DFT results

We ran hybrid DFT (HSE06) on O-site C (C$_{\mathrm{O}}$) in Cu$_{6}$InO$_{8}$ (Fm-3m, cubic) (x_C = 12.5%) and found that its density of states within about 0.4 eV of the Fermi energy is 0.290 states/eV per atom. We ran r2SCAN+SOC on BaLaP$_{2}$Pd$_{2}$(11-20) (P-3m1, trigonal) (d$_{slab}$ = 8.4 Å) and found that its work function Φ is 3.46 eV.